Calculated properties

At the r2SCAN meta-GGA level, the (110) surface plane of tetragonal Mg2Rh (#139) (8.9 Å film) shows an electron work function of 4.1 eV.